Within ωB97X-D3(BJ), the gas-phase ligand exchange Cu(iPr-amd) + SiH2Cl2 → CuH + SiHCl2N(C(CH3)(NCH(CH3)2))(CH(CH3)2) (iPr-amd: N,N'-diisopropylacetamidinate) is found to have a Cu-N distance (reacting bond in the first reactant) of 2.02 Å, a Cu-N Mayer bond order (reacting bond in the first reactant) of 0.97, a Hirshfeld charge on the Cu in the first reactant of 0.36 e, a Si-H distance (reacting bond in the second reactant) of 1.47 Å, a Si-H Mayer bond order (reacting bond in the second reactant) of 0.94 and a Hirshfeld charge on the Si in the second reactant of 0.35 e.